Computed values

ωB97M-V without VV10//ωB97X-D3(BJ) predicts that gaseous GaClI2 (name: chlorodiiodogallium) has a dipole moment of 0.88 D.
RPBE gives the Σ17 (530)[001] symmetric tilt grain boundary in C11b WSi2 (remark: not checked against measurements) a grain boundary energy of 1.563 J/m².